With LAK on r2SCAN geometries, we obtain for a Zn atom (bonded to 4 O at 1.89 to 2.06 Å) in amorphous InGaZnO4 (cooled at 270 K/ps) (defect-free, quenched sample 8) (remark: such values missed their lab check; a learned potential made the glass) a ⁶⁷Zn quadrupolar coupling constant C_Q of -23.9 MHz.